Simulation summary

We ran LDA on the BaCu8P4(100) surface (P-1, triclinic) (5.0 Å thick film) and found that its DOS near E_F (about ±0.2 eV) is 0.559 states/eV per atom.
We ran r2SCAN on AuCu2I2Br2 (Cmm2, orthorhombic) and found that its DOS near E_F (about ±0.4 eV) is 0.785 states/eV per atom.
When the Ti2CrCo(110) surface (P4/mmm, tetragonal) (8.4 Å thick film) is calculated with r2SCAN, the work function Φ is 4.25 eV.
We ran PBEsol on a boron substitutional on carbon (B_{C}) (next to 3 Si and 1 Ti) in NbTi2Si2C5 (P3m1, trigonal) (1-in-15 replacement) and found that its DOS near E_F (about ±0.4 eV) is 0.271 states/eV per atom.